{"compound": "LaZrZn2Sb2", "space_group": "P-3m1", "method": "r2SCAN+SOC", "density of states within about 0.2 eV of the Fermi energy [states/eV per atom]": 0.542}
{"compound": "Ta4Ge3Sn", "space_group": "Pm", "method": "WC", "density of states within about 0.2 eV of the Fermi energy [states/eV per atom]": 0.561}
{"compound": "Ta-V-Nb-Ru compound TaVNbRu", "space_group": "P4mm", "method": "optB88-vdW", "density of states within about 0.2 eV of the Fermi energy [states/eV per atom]": 0.716, "average electron speed at the Fermi level [10⁵ m/s]": 3.882}
{"compound": "Nb-W compound NbW3", "space_group": "P4_2/mmc", "method": "DFT (r2SCAN)", "density of states within about 0.2 eV of the Fermi energy [states/eV per atom]": 0.635}